WMn2 in Fd-3m was studied in optB86b-vdW, where its density of states within about 0.2 eV of the Fermi level equals 1.217 states/eV per atom. Within DFT-PBEsol, ordered Ge0.75Sn0.25O2 in Cmmm is found to have a volume of 10 Å³ per atom. Within DSH, ordered ZnS0.6Te0.4 in C2 (under uniaxial strain of -1.5% in the [010] direction) is found to have a theoretical band gap of 2.9 eV. Within HSE12s, WRuIr2 in I-4m2 is found to have a lowest optical phonon at the zone centre (negative if imaginary) of 103.8 cm⁻¹.